First-principles data

MnAu3Ga [Cmcm] | r²SCAN | 3d-projected local density of states at the Fermi level per eV per manganese atom 0.22 | 5d-projected local density of states at the Fermi level per eV per gold atom 0.054 | 4s-projected local density of states at the Fermi level per eV per gallium atom 0.077 | 4p-projected local density of states at the Fermi level per eV per gallium atom 0.28
Ni₅O₈ [#166] | r²SCAN | Curie temperature (Tc) 386 K | T_MFA 534 K | asymptotic Curie temperature -550 K | energy width of the spin-wave spectrum 166 meV
Rb₂Np(PO₄)₂ [#147] | r²SCAN | magnetic moment per atom 0.00 Bohr magnetons per atom
Y₃Rh₂PtIn₃ [#189] | r²SCAN | bulk modulus K 108 GPa
Mg6GaBi [Amm2] | r²SCAN | lightness in the CIE L*a*b* color space 91 | CIE 1976 a* coordinate 0.00 | CIELAB b* -1 | colour coordinate C* (CIELAB) 1
HfNb₂In [#44] | r²SCAN | width of the hyperbolic frequency range 0.00 eV | average imaginary part of the interband relative permittivity (800–2500 nm) 41
LaRh4Ga6 [P-6m2] | r²SCAN | free-carrier plasma frequency 4.27 eV | root-mean-square Fermi velocity 5.51 ×10⁵ m/s | ρ·λ 15.6 ×10⁻¹⁶ Ω m² | ωp,min 3.06 eV | largest principal value of ωp 6.00 eV | ρλ product along the best axis 8.44 ×10⁻¹⁶ Ω m²
Au₆ZnSn [#12] | r²SCAN | V/N 18.4 Å³/atom
ZnTe5 [Cmmm] | r2SCAN+rVV10 | number of electrons in occupied 3d states per Zn atom 10 | occupied Zn 3d band center relative to the Fermi level -7.17 eV | number of electrons in occupied 5s states per Te atom 1.9 | occupied Te 5s band center relative to the Fermi level -11.43 eV | number of electrons in occupied 5p states per Te atom 4.2 | occupied Te 5p band center relative to the Fermi level -3.14 eV
TiAl₁₄ [#136] | r²SCAN | maximum ρλ over the transport axes 18.4 ×10⁻¹⁶ Ω m²
ScMgCo [#107] | r²SCAN | magnetic moment on the scandium atom -0.31 μ_B | magnetic moment on the magnesium atom -0.06 μ_B | magnetic moment on the cobalt atom 1.28 μ_B
RbNaAuH₃ [#194] | r²SCAN | E_hull 72 meV atom⁻¹ | cohesive energy 2.27 eV atom⁻¹ | density 4.72 g/cc | formation enthalpy with spin-orbit coupling -0.235 eV atom⁻¹
Mo₂(PO₄)₃ [#2] | r2SCAN+U | electron mass 18° off the [11̄0] direction 13 mₑ | effective mass mn* for electrons 20° away from the c axis 27 mₑ | electron mass 14° off the [111̄] direction 35 mₑ
RhPdGe₂ [#26] | r²SCAN | number of electrons in occupied 4d states per Rh atom 8.4 | occupied Rh 4d band center relative to the Fermi level -3.02 eV | number of electrons in occupied 4d states per Pd atom 9.2 | occupied Pd 4d band center relative to the Fermi level -3.85 eV | number of electrons in occupied 4s states per Ge atom 1.4 | occupied Ge 4s band center relative to the Fermi level -9.05 eV
Ba₆Ga₂Bi [#71] | r²SCAN | heat of formation -0.52 eV atom⁻¹
Zr₆PdZn [#200] | r²SCAN | lightness in the CIE L*a*b* color space 86 | CIE 1976 a* coordinate 2 | CIELAB b* 5 | colour coordinate C* (CIELAB) 5